Calculated properties

| Crystal | Space group | System | Method | Remark | Result |
|---|---|---|---|---|---|
| SnGeSi | C2/m, No. 12 | (100) biaxial strain, ε = -1.6% | PBEsol | - | atomic volume 24.7 Å³ per atom |
| LiTaF6 | C2/m, No. 12 | - | PBEsol+U | doubtful | hole eff. mass (directional harmonic avg.) 3.932 m_e |